DFT results

- 4H-carborundum [#186], boron–fluorine defect pair (B_Si–F_C), 4H polytype, charge 0, on the C site with 4 Si at 1.89 Å and the Si site with 4 C at 1.89 to 1.90 Å: r2SCAN (remark: such values missed their lab check) initial-state C 1s core-level binding-energy shift relative to the perfect crystal, averaged over 2 atoms 1.9 Å from the defect center 0.08 eV, initial-state C 1s BE shift vs. pristine bulk (one atom, 2.3 Å from defect center) 0.24 eV, initial-state C 1s core-level binding-energy shift relative to the perfect crystal, averaged over 2 atoms 3.1 Å from the defect center -0.08 eV, initial-state C 1s core-level binding-energy shift relative to the perfect crystal, averaged over 2 atoms 3.2 Å from the defect center 0.32 eV, initial-state C 1s BE shift vs. pristine bulk (one atom, 4.0 Å from defect center) 0.30 eV, initial-state C 1s BE shift vs. pristine bulk (one atom, 5.3 Å from defect center) 0.14 eV